First-principles data

Compound  Symmetry  Theory  Bulk modulus [GPa]
NiCoZr2  Fm-3m  DFT (r2SCAN)  136